Calculated properties

At the ωB97M-V//ωB97X-D3(BJ) level, the gas-phase dissociative ionization e⁻ + LaCp2(SH) → LaCp2⁺ + SH + 2 e⁻ (remark: not checked against measurements) shows a thermochemical threshold at 0 K of 8.67 eV.

According to r2SCAN+rVV10, the etch step *PH2 + *PH → *P + PH3(g) (PH3 forming from PH2 and a neighbouring PH; once the site has reacted with 3 HBr) on (110)-oriented InP with a clean surface (surface unit cell of 1.47 nm²) (remark: the initial surface may have a lower form; the reference surface relaxed to a lower form; the saddle covers only a later part of the step) has a ZPE correction to E$_{a}$ of -0.10 eV.

According to detailed balance with unit sticking on rev-vdW-DF2, CH3OH adsorbed on Al/Ru-terminated RuAl(110) (remark: this method missed its lab check on binding energies) has a log10 of the rate constant for desorption in s⁻¹ at 200 °C of 9.3, a log10 of the rate constant for desorption in s⁻¹ at 300 °C of 10.4 and a log10 of the rate constant for desorption in s⁻¹ at 400 °C of 11.2.

At the LAK with a full core hole on r2SCAN geometries level, an O atom (neighbours Ga at 1.85 Å (which has 3 O), Zn at 1.95 Å (4 O), In at 2.06 Å (6 O); 3.23 Å from the defect) at an O vacancy (charge 0; the missing O was bonded to 3 Ga; nearest metals Ga at 1.4 Å, Ga at 1.6 Å, Ga at 2.1 Å, Ga at 2.8 Å and Ga at 3.4 Å) in amorphous oxide with a metal composition of In:Ga:Zn = 1:4:1 (remark: such values missed their lab check; a learned potential made the glass) shows an O K-edge onset energy relative to that of the same atom in the defect-free cell of -0.48 eV and an O K-edge XANES centroid shift (same atom, with defect minus without) of 0.21 eV.

According to harmonic transition-state theory on r2SCAN+rVV10//rev-vdW-DF2, the reaction Ni(iPr-amd)2* → Ni(CH3CH(CH3)NC(CH3)NC(CH3)CH3)(iPr-amd)* + H* on Al/Ni-terminated NiAl(110) precovered with 8.5 H per nm² (1.64 nm² cell, iPr-amd: N,N'-diisopropylacetamidinate) (remark: the same calculation in rev-vdW-DF2 missed its lab check on clean surfaces' barriers; the barrier may be far too high, as the path may not begin at the reactant's lowest pose; the surface itself rearranges; may be too fast, as any rise to the separated fragments isn't counted) has a log10(k$_{f}$/s⁻¹) at 200 °C of 4.2, a log10(k$_{f}$/s⁻¹) at 300 °C of 5.9 and a log10(k$_{f}$/s⁻¹) at 400 °C of 7.0.

According to transition-state theory on rev-vdW-DF2, a single Ge adatom on Ge(100)-(2×1), with one H on each dimer atom (remark: the same calculation in r2SCAN+rVV10 missed its lab check on barriers; the prefactor is assumed, and may be tenfold off) has a jump rate per path along the easiest diffusion direction at 25 °C of 3.6e-05 s⁻¹, a jump rate per path along the easiest diffusion direction at 100 °C of 0.13 s⁻¹, a jump rate per path along the easiest diffusion direction at 250 °C of 1600 s⁻¹ and a jump rate per path along the easiest diffusion direction at 400 °C of 320000 s⁻¹.

According to r2SCAN+rVV10, the band of the rock of NH2 bonded to Si (the lower in wavenumber of 2 such; 2 modes per cell) at the reacting site after the step N-H* + MoCl5 → N-MoCl4* + HCl on β-Si3N4(0001) with 6.0 NH2 and 6.0 NH per nm² (1.5 nm² cell) (remark: not checked against measurements; other bonds also changed, which the equation doesn't show; the product may have lower forms) has an infrared intensity I$_{⊥}$ (per cell, field perpendicular to the surface plane) of 1.7 km/mol.

At the r2SCAN+rVV10 level, one K atom on free-standing monolayer 1H-MoSe2 with a vacancy of one Mo and three of its Se neighbours (cut from the upper face) (where it lands from above) (remark: this method missed its lab check) shows a z (mid-plane of the sheet = 0) of 3.05 angstrom.

At the r2SCAN+rVV10 level, the band of the bend of OH bonded to Ga and In (the 2nd highest in wavenumber of 3 such; one mode per cell) at the reacting site after the step O-H* + AlMe3 → O-AlMe2* + CH4 on a-InGaZnO$_{4}$ surface at a coverage of 6.9 OH/nm² (1.2 nm² supercell) (remark: such values missed their lab check in r2SCAN+rVV10; one small patch, and a learned potential made the glass; the product may have lower forms) shows a harmonic vibrational frequency of 822 1/cm and a harmonic frequency with H replaced by D of 657 1/cm.

At the HSE06 on r2SCAN geometries level, nickel interstitial in amorphous MgAl$_{2}$O$_{4}$ (ensemble mean over amorphous models, lowest-energy site in each) (remark: not checked against measurements; a learned potential made the glass; charge or spin leaves the guest in some cells; inside a band) shows a (3+/2+) triple donor level above the valence band of -0.01 eV.

According to r²SCAN, a nearest-neighbor Al$_{Si}$–F$_{i}$ pair in alpha-quartz silica (N↑ − N↓ equivalent to 1 μB at q = -1 and 0 μB at q = -2) (remark: it has rearranged away from the named sites; the pair isn't bound at some charges; such values missed their lab check) has an emission linewidth at 0 K for electron capture by the -1 charge state of 0.83 eV and a PL band width W(0 K) for hole capture by the -2 state of 0.54 eV.

At the HSE06 level, Cd_W defect in a free-standing 2H-WS$_{2}$ monolayer (remark: may be a broken-symmetry spin state; such sites, shapes and spins missed their lab check) shows a net spin magnetic moment (q = -2) of 0.0 μB.

According to G0W0@ωB97X-D3(BJ)//ωB97X-D3(BJ), gaseous BBr3(NCMe) (name: (acetonitrile)tribromoboron) has an ionization energy of occupied level 1, counted from the highest, degenerate levels grouped of 9.3 eV, an ionization energy of occupied level 2, counted from the highest, degenerate levels grouped of 9.7 eV, an ionization energy of occupied level 3, counted from the highest, degenerate levels grouped of 10.3 eV, an ionization energy of occupied level 4, counted from the highest, degenerate levels grouped of 10.4 eV, an ionization energy of occupied level 5, counted from the highest, degenerate levels grouped of 12.4 eV and an ionization energy of occupied level 6, counted from the highest, degenerate levels grouped of 14.5 eV.

According to r²SCAN, W-doped Zn$_{2}$SnO$_{4}$ (P$_{4122}$), 12.5% W_Sn, 1.5×10²¹ cm⁻³ (periodically repeated neutral dopants, lattice constants fixed at the undoped r2SCAN values, no SOC) (remark: the same calculation in HSE06 missed its lab check; dopant states pin the Fermi level, so the carrier count is an estimate) has a free-carrier optical mass for light polarised along c (rigid-band host, equal electron concentration) of 0.337 m_0 and an optical effective mass normal to c of the undoped host at the same electron density in the rigid-band approximation of 0.332 m_0.

According to DD-r2SCAN, a nearest-neighbor H$_{i}$–O$_{i}$ pair in monoclinic hafnium oxide (space group P2$_{1}$/c, monoclinic) (spin-polarized, total moment 1 μB at charge state +2 and 0 μB at charge state +1, not the lowest-energy structure but a metastable one at charge state +2) (remark: the pair isn't bound at some charges; one charge is only metastable; the host also self-traps holes; such values missed their lab check) has a Franck-Condon photoionization energy for hole release from charge +2 of 1.85 eV.

At the rev-vdW-DF2//r2SCAN+rVV10 level, the reaction 1/2 S2(g) → S(surface) on initially unpassivated rhodium (111) surface with sulfur adsorbed to an areal density of 8.0 atoms/nm² (surface unit cell of 0.75 nm²) (remark: r2SCAN+rVV10 missed its lab check; r2SCAN+rVV10's magnetism here may be an artefact) shows a mean energy change of the reaction on going from zero to this coverage of -2.55 eV and a mean ΔE$_{rxn}$ from 5.4 nm⁻² up to this coverage of -1.54 eV.

At the r2SCAN on HSE06 geometries level, the Ni$_{La}$ defect in hexagonal lanthanum oxide (space group P$\bar{3}$m1, trigonal) (charge -1, spin 1, about C3v symmetry, nucleus: O with 1 Ni at 2.00 Å and 3 La at 2.33 Å, 2.0 Å from the atom with the most spin) (remark: in a test radical the isotropic part was over 25% off the all-electron value) shows an a$_{iso}$(¹⁷O) of -20.1 MHz and a ¹⁷O dipolar hyperfine coupling T (A∥ = a$_{iso}$ + 2T) of -7.70 MHz.

At the level of a collision-limit estimate on CCSD(T)//PBE0-D3(BJ), the gas-phase reaction ZrCp(OH)3 → ZrCp(OH)2 + OH (remark: not checked against measurements) shows an upper-bound log10 k(p→∞) at 200 °C, with k in s⁻¹ of -36.3, an upper-bound log10 k(p→∞) at 300 °C, with k in s⁻¹ of -26.9 and an upper-bound log10 k(p→∞) at 400 °C, with k in s⁻¹ of -20.4.

At the ωB97M-V//ωB97X-D3(BJ) level, the gas-phase dissociation Ir(iPr-amd)(C2H4) → Ir(C2H4) + iPr-amd (iPr-amd: N,N'-diisopropylacetamidinato) (remark: not checked against measurements) shows a BDE at 0 K of 3.73 eV.

At the r2SCAN+rVV10 level, rock salt AlN with Zn on 12.5% of the cation sites and Sn on 12.5% of the cation sites (stress-free, one quasi-random Al36Zn6Sn6N48 cell) (remark: not checked against measurements) shows a lattice constant a of 4.155 angstrom.

At the PBEsol on r2SCAN+rVV10 geometries level, FE Hf$_{0.5}$Zr$_{0.5}$O$_{2}$ (orthorhombic, Pca21, (001) orientation) contacted on both sides by TaC(001) electrodes shorted together (8 cation layers, ordered alloy, rock-salt TaC strained to match the film, abrupt interfaces, single domain, polarization referenced to cubic fluorite) (remark: not checked against measurements; the electrode is strained by up to 5.3%) shows an out-of-plane internal field E$_{int}$ in the film (positive if parallel to the polarization) of -8.0 MV/cm.

According to r2SCAN with a full core hole, an O atom (of a hydroxyl; neighbours Ga at 1.91 Å (which has 5 O), Ga at 2.08 Å (5 O), In at 2.52 Å (6 O); H at 0.978 Å; 0.98 Å from the defect) at interstitial H (charge +1; as a hydroxyl; nearest metals Ga at 2.4 Å, In at 2.4 Å, Ga at 2.6 Å, Ga at 2.6 Å and In at 2.8 Å) in a-InGaO (In:Ga = 2:1) (remark: such values missed their lab check; a learned potential made the glass; includes a lasting rearrangement of the glass) has an O K-edge onset energy relative to that of the same atom in the defect-free cell of 1.70 eV and an O K-edge XANES centroid shift (same atom, with defect minus without) of 0.98 eV.

At the HISS + one-dimensional multiphonon theory with HSE06 coupling level, a nearest-neighbor N$_{O}$–V$_{O}$ pair in c-indium oxide (spin-polarized, total moment 1 μB at charge state +2 and 0 μB at charge state +1, not the lowest-energy structure but a metastable one at charge state +2) (remark: one charge is never the lowest (negative U); the host also self-traps holes; the repulsion is overstated; such values missed their lab check badly, and real capture can be far faster) shows a direct nonradiative multiphonon hole capture cross section at T = 300 K, initial charge state +1 of 5.9e-20 cm².

According to r²SCAN, a Zn atom (bonded to 3 O and 1 H; to 4 O without the defect; 1.63 Å from the defect) at an O vacancy holding one H (charge -1; as H on metal; the missing O was bonded to 3 Zn; nearest metals Zn at 1.7 Å, Zn at 1.7 Å, Zn at 2.8 Å, Zn at 3.1 Å and In at 3.1 Å) in amorphous In-Zn oxide (In:Zn = 1:2) (remark: not checked against measurements; a learned potential made the glass; it may ionize in a larger cell; metals trap two of the electrons, and in HSE06 such forms are almost never as stable as charge +1; includes a lasting rearrangement of the glass; without the cell's charged background, about 0.2 eV higher per unit of positive charge; with the core hole its sign may differ) has a Zn 1s BE shift (initial state only) vs. mean Zn BE of the defect-free film of 0.33 eV and a defect-induced initial-state shift in the Zn 1s binding energy of the same atom of 0.17 eV.

According to HSE06, B on C's site next to Be on C's site in C (space group Fd-3m) (charge 0, spin 1/2, about Cs symmetry, nucleus: C with 4 C at 1.50 to 1.55 Å, 1.5 Å from the atom with the most spin, mean of 2 alike) (remark: probably depends on the cell's size) has a smallest-magnitude principal component of the carbon-13 HFC tensor of -1.67 MHz, a ¹³C hyperfine tensor eigenvalue with the second-largest absolute value of -9.98 MHz, a largest-magnitude principal component of the carbon-13 HFC tensor of -10.7 MHz and a core polarisation term of the ¹³C isotropic HFCC of -1.77 MHz.

At the HSE06 level, near-interface O interstitial in the o-Hf$_{0.5}$Zr$_{0.5}$O$_{2}$(100)/a-Al$_{2}$O$_{3}$ stack (4.4 Å from interface 1 in a-Al$_{2}$O$_{3}$, bonded to 3 Al for q = 0 and to 3 Al for q = -2) (remark: one site in one model; the defect moves or rebonds away from this site; not converged with the cell's size; a charge may be bound only by the small cell; its depth differs with its charge; this method missed its lab check) shows an effective correlation energy U for defect charge q = -1 of -0.90 eV.

According to optB86b-vdW on r2SCAN geometries, iridium diffusion by exchange with a vacancy in hexagonal vanadium nitride (space group P$\bar{6}$m2, hexagonal) (N-site species + V_N pair, chemical-potential range cut off by elemental precipitation or spontaneous vacancies, stability against other compounds not imposed) (remark: the same calculation in r2SCAN missed its lab check; may not be converged with the cell's size; an upper bound; diffusion in real samples may be far faster) has a V-rich activation energy for diffusion via equilibrium vacancies of 3.39 eV and a N-rich activation energy for diffusion via equilibrium vacancies of 6.12 eV.

According to DD-PBE0 on HSE06 geometries, a nearest-neighbor Ga$_{Hf}$–V$_{O}$ pair in HZO (space group Pc, monoclinic) (polar orthorhombic phase, Hf and Zr in alternate (001) planes, charge 0, spin 1/2, on the O site with 2 Hf and 1 Zr at a mean 2.11 Å, about C1 symmetry, nucleus: O with 1 Hf at 2.03 Å, 1 Ga at 2.05 Å and 1 Zr at 2.15 Å, 2.05 Å from the atom with the most spin) (remark: this charge is never the stable one) has an a$_{iso}$(¹⁷O) of -76.0 MHz, a ¹⁷O dipolar hyperfine coupling T (A∥ = a$_{iso}$ + 2T) of -12.3 MHz, a nuclear quadrupole coupling constant of ¹⁷O of -2.55 MHz and a Voronoi spin population of the atom of 0.094 electrons.

According to harmonic transition-state theory on rev-vdW-DF2, the reaction CH$_{3}$CH$_{2}$I* → CH$_{2}$CH$_{2}$I* + H* on Ru(0001) precovered with 0.6 p-cymene per nm² (1.59 nm² cell, cymene: p-cymene) (remark: this method missed its lab check on clean surfaces' barriers; the saddle is mainly another motion than the bond's breaking; may be too fast, as any rise to the separated fragments isn't counted; a reactant or product has no intact minimum; further bonds break past the saddle) has a log10(k$_{f}$/s⁻¹) at 200 °C of 11.8, a log10(k$_{f}$/s⁻¹) at 300 °C of 12.0 and a log10(k$_{f}$/s⁻¹) at 400 °C of 12.2.

At the DLPNO-CCSD(T)/CBS//B3LYP-D4 plus ωB97M-V/SMD solvation level, the aqueous cleavage of the Si-N bond of SiF3-NHSiH3 (a cluster model of silicon nitride) by water (no further explicit waters, etchant at 1 mol/L, an alternative to the lowest path found, associative path) (remark: this method missed its lab check; ωB97M-V's Si-N barriers are far below those from measured etch rates) shows an effective activation Gibbs energy at 25 °C (maximum rise above the lowest preceding minimum, reactants included) of 116.0 kJ/mol.

At the HISS level, a nearest-neighbor B$_{Si}$–Si$_{i}$ pair in diamond cubic silicon (N↑ − N↓ equivalent to 1 μB at q = 0 and 0 μB at q = -1) (remark: one charge is never the lowest (negative U); this method missed its lab check) shows a (0/−) acceptor level above the valence band of 1.01 eV and a (0/−) acceptor level below the conduction band of 0.41 eV.

According to HSE06, a vacant Si site near the interface between a SiO$_{2}$ overlayer and Si$_{0.75}$Ge$_{0.25}$(110) constrained to the in-plane lattice of Si (distance from interface 1 into Si$_{0.75}$Ge$_{0.25}$ = 8.7 Å, 4 bonds to Si) (remark: one site in one model; this method missed its lab check) has an isotropic part of the 29Si hyperfine tensor at the atom with the largest spin, charge state -1 of -399.7 MHz.